First-principles data

| formula | symmetry | functional | magnetic moment [μB/atom] |
|---|---|---|---|
| NiCdTeO₆ | P-31c | r2SCAN+U | 0.00 |
| Cr7Se9Br3 | Cm | r2SCAN | 1.11 |
| PdCs₂I₂Cl₄ | I4/mmm | HSEsol | 0.00 |
| KTaP₂O₈ | P-3 | r2SCAN | 0.00 |
| AuCaF₅ | P-1 | r2SCAN | 0.00 |
| CoK₂O₃ | Cm | r2SCAN+rVV10 | 0.00 |
| LaAcUO6 | P3m1 | r2SCAN | 0.00 |
| YHSe | P-6m2 | r2SCAN+rVV10 | 0.00 |